crystal  space group  case  functional  remark  result
4H-SiC  -  arsenic–titanium defect pair (As<sub>Si</sub>–Ti<sub>Si</sub>), 4H polytype, charge 0, spin 1/2, on the hexagonal site of Si and the quasi-cubic site of Si, about Cs symmetry, nucleus: Si with 4 C at 1.85 to 1.91 Å, 2.96 Å from the atom with the most spin, mean of 2 alike  HSE  -  atomic spin population (Voronoi partitioning) 0.006 electrons; integrated s spin density inside the atomic PAW sphere 0.001 electrons; integrated p spin density inside the atomic PAW sphere 0.001 electrons; d-orbital spin population in the atom's PAW sphere 0.001 electrons
diamond cubic Si  Fd-3m, #227  bismuth–vacancy pair (E center) (Bi<sub>Si</sub>–Va<sub>Si</sub>), charge 0, spin 1/2, about Cs symmetry, nucleus: Si with 4 Si at 2.36 Å, 3.83 Å from the atom with the most spin, mean of 2 alike  r2SCAN on HSE06 geometries  the ground state is unsure; may be spin-contaminated  atomic spin population (Voronoi partitioning) 0.034 electrons
ferroelectric orthorhombic HfO<sub>2</sub>  -  fluorine–fluorine defect pair (F<sub>O</sub>–F<sub>O</sub>), charge -1, spin 1/2, on the O site with 3 Hf at a mean 2.10 Å and the O site with 4 Hf at a mean 2.18 Å, about C1 symmetry, nucleus: F with 3 Hf at 2.19 to 2.35 Å, 1 F at 2.24 Å and 3 O at 2.40 to 2.47 Å, part of the defect, 5.13 Å from the atom with the most spin  r2SCAN on HSE06 geometries  this charge is never the stable one; the electron may be partly the host's own  atomic spin population (Voronoi partitioning) 0.001 electrons
HfZrO4  Pc  C on O's site next to C on O's site, polar orthorhombic phase, Hf and Zr in alternate (001) planes, charge -1, spin 1/2, on the O site with 2 Hf and 2 Zr at a mean 2.19 Å and the O site with 2 Hf and 2 Zr at a mean 2.19 Å, about C1 symmetry, nucleus: Zr with 6 O at 2.04 to 2.76 Å and 2 C at 2.17 to 2.21 Å, 2.21 Å from the atom with the most spin  DD-PBE0 on HSE06 geometries  this charge is never the stable one  atomic spin population (Voronoi partitioning) 0.013 electrons
monoclinic ZrO<sub>2</sub>  P2<sub>1</sub>/c, #14  germanium–silicon defect pair (Ge<sub>Zr</sub>–Si<sub>Zr</sub>), charge -1, spin 1/2, about C1 symmetry, nucleus: Si with 4 O at 1.65 to 1.71 Å, part of the defect, 3.95 Å from the atom with the most spin  HSE  this charge is never the stable one  atomic spin population (Voronoi partitioning) 0.001 electrons; integrated p spin density inside the atomic PAW sphere 0.001 electrons